DFT results

When a (10-10) film of Mo2Zn (about 12 Å thick ({211} on the underlying cubic axes), with W for the outermost Mo) is calculated with WC, the electron work function is 4.18 eV.

When the (101) facet of AlLa$_{5}$Zn$_{4}$ [P4/mmm, no. 123] (10.9-Å-thick slab) is calculated with HSE12, the calculated bandgap energy is 0.00 eV.

When Cd$_{3}$MgS$_{3}$Se [Pm, no. 6] is calculated with r2SCAN+rVV10, the calculated maximum gap around the Fermi energy is 1.732 eV and the calculated E$_{LUMO}$ − E$_{HOMO}$ is 1.732 eV.

We ran SOGGA11 on CdHg$_{3}$STe$_{3}$ [Amm2, no. 38] and found that its calculated maximum gap around the Fermi energy is 0.290 eV and its calculated E$_{LUMO}$ − E$_{HOMO}$ is 0.290 eV.

When CdK$_{4}$MgSn$_{2}$ [P-6m2, no. 187] is calculated with r²SCAN, the atomic volume is 36.2 Å3/atom.

When the (001) facet of Ca$_{3}$In$_{4}$Ni$_{4}$ [I-43m, no. 217] (3.8-Å-thick slab) is calculated with HSE, the calculated bandgap energy is 0.00 eV.

When the point defect $\mathrm{Sn_{Te}}^{0}$ (site 4 of 4) in SnTe$_{8}$Zr$_{3}$ [P6$_{3}$mc, no. 186] (24-atom host supercell) is calculated with MS-B86bl, the electronic DOS in a window of about ±0.4 eV centered on the Fermi energy is 0.406 states/eV per atom.

When a two-dimensional structure of S$_{3}$SeSn$_{2}$ is calculated with r²SCAN, the lattice parameter a is 7.422 angstrom, the cell parameter along the b axis is 12.86 angstrom and the thickness between the outermost atoms is 3.231 angstrom.

We ran vdW-DF3-opt1 on the (100) facet of AlCuZn$_{2}$ [Pmmn, no. 59] (8.6-Å-thick slab) (remark: doubtful: it includes the strain energy of another functional's geometry) and found that its E$_{surf}$ is 0.91 J/m^2.

We ran MS-PBEl on the point defect $\mathrm{Vac_{Sr}}^{0}$ in Ge$_{2}$RhRuSr$_{2}$ [P-4m2, no. 115] (pure-element reservoirs, 24-atom supercell) (remark: doubtful: it includes the strain energy of another functional's geometry) and found that its E$_{form}$ is 1.73 eV.

When the point defect $\mathrm{Vac_{O}}^{0}$ (next to 1 Nb and 2 Ni) in NbNiO$_{4}$ [I4$_{1}$md, no. 109] (pure-element reservoirs, 36-atom supercell) is calculated with r²SCAN, the E$_{form}$ is 1.38 eV.

When the (010) surface of MoPt2Si2Ge [Pmc21] (9.3 Å film) is calculated with r²SCAN, the E$_{surf}$ is 2.55 J/m^2.

When CrFeMnNi$_{5}$ [Immm, no. 71] is calculated with GGA-PBEsol (remark: doubtful), the atomic volume is 10.8 Å3/atom.

When a neutral Ag-on-Pd antisite in PdAg [P-6m2] (36-atom cell, Pd-rich) is calculated with GGA-PBEsol, the E$_{form}$ is 0.09 eV.

When the (110) facet of D03 Ta$_{3}$W (4.6-Å-thick slab) is calculated with r²SCAN, the E$_{surf}$ is 2.80 J/m^2.

We ran HSE on the (010) surface of Ca3Zn4 [Immm] (4.4 Å film) and found that its calculated bandgap energy is 0.00 eV.